{"formula": "an O vacancy near the interface of amorphous SiO2 on amorphous InGaZnO4 (model 2)", "case": "0.5 Å into the amorphous InGaZnO4 from interface 1", "xc": "DFT-HSE06", "remark": "one site in one model; one charge is only metastable; the glass itself may hold the carrier; includes a wider rearrangement of the stack; this method missed its lab check", "transition level above valence band of amorphous InGaZnO4 (0/-2) [eV]": 3.32}